Compound, Symmetry, System, Method, Result, lab value
wurtzite MgS, "P63mc, no. 186", -, r2SCAN meta-GGA, ρ 2.07 g/cc; energy relative to competing phases 20 meV per atom; cohesive energy Ec 3.98 eV per atom, "MgS (Fm-3m): cohesive energy = 185 kcal/mol (six-coordinate structure); MgS (cubic, Fm-3m): density = 2.68 g/cm³ (298 K)"
ZnSb2, "Pna21, no. 33", "temperature: 600, bands: hse06, carriers: electrons, doping: 19", "AMSET without the carriers' screening of phonons (r2SCAN's bands fitted to HSE06's, with spin-orbit coupling)", electron POP scattering rate at 600 K (undoped crystal) 13.3 per ps; Seebeck coefficient calculated with AMSET at 600 K and an electron concentration of 10¹⁹ cm⁻³ -384 uV/K, -
TiSnCl6, R-3, (10-14) surface, r2SCAN+rVV10, γ_surf 0.26 J/m2, -
CuLaGe3, "I4mm, no. 107", -, r2SCAN meta-GGA, ΔHf -0.44 eV per atom, -
AlCu3Li2, "P63/mmc, no. 194", -, r2SCAN meta-GGA, K0 77 GPa, -
Ga3WTa4C, "P6322, no. 182", -, r2SCAN meta-GGA, K0 219 GPa, -
Al2Sr3Si3O12, "Ia-3d, no. 230", temperature: 600, "Boltzmann equation in PET-MAD, on a structure that the potential relaxed and DFT didn't", "fractional contribution of the wave-like channel to κph at T = 600 K from the BTE using a machine-learning potential (MLP) 28.92 %; MLIP-BTE ratio of four-phonon to total scattering for heat-conducting modes at T = 600 K 5.8 %; thermal-conductivity-weighted median phonon mean free path at 600 K from the BTE with a machine-learning interatomic potential 32.0 nm; lattice thermal conductivity κa at 600 K (Boltzmann transport, ML potential) 3.80 W/mK; lattice thermal conductivity along the b axis at 600 K from the Boltzmann transport equation with a machine-learning potential 3.80 W/mK; lattice thermal conductivity along [001] at 600 K obtained by solving the BTE with MLIP force constants 3.80 W/mK", -
VKO2, "C2/m, no. 12", -, r2SCAN+U, calculated Eg^dir 1.34 eV, -